First-principles data

Compound  Space group  System  Functional  Result
hafnium zirconium niobium nitride Hf2ZrNbN4  #187  titanium-for-zirconium substitution, substitution level 1/4  r2SCAN  lattice constant a 3.089 Å; lattice constant c 10.96 Å; mean distance from the doped site to its 6 nearest neighbours 2.221 Å; change in volume per atom -1.254 %
CdAl2Te4  P-42m  -  r2SCAN  lattice constant a 6.003 Å; lattice constant c 6.391 Å
ordered Mg0.125Zn0.875O  #8  -  r2SCAN  lattice constant a 21.53 Å; lattice constant b 3.243 Å; lattice constant c 5.605 Å
ordered ZrI0.5Br2.5  #38  tellurium-for-iodine substitution, substitution level 1/4  r²SCAN+D3(BJ)  lattice constant a 6.292 Å; lattice constant b 11.70 Å; lattice constant c 7.067 Å; mean distance from the doped site to its 2 nearest neighbours 2.771 Å; change in volume per atom -0.617 %